Calculated properties

TaW4Ir5 (110) (space group P4/mmm), 3.9 Å thick layer by r2SCAN meta-GGA => WF 4.6 eV
InGaAlSb3 (space group Amm2), (110) surface, 8.2 Å film by HSE06 hybrid DFT (remark: doubtful: the cells may differ in a second way, such as a distortion that only some of them made, so their differences needn't come from the stated change) => WF 4.4 eV
Ta2WC3 (space group I4/mmm), (001) surface, 6.6 Å film by HSE03 => WF 3.5 eV
NbFe2In (110) (space group Fm-3m), 4.3 Å thick layer by r2SCAN meta-GGA => WF 4.4 eV